Crystal; Symmetry; Functional; Average nearest-neighbor distance for phosphorus atoms [Å]
As1 B4 Ga2 In2 P7; P1; DFT-PBEsol; 2.005
As5 B4 Ga2 In2 P3; P1; DFT-PBEsol; 2.004
C1 N1 P1 Zn1; Fdd2; hybrid DFT (HSE06); 1.666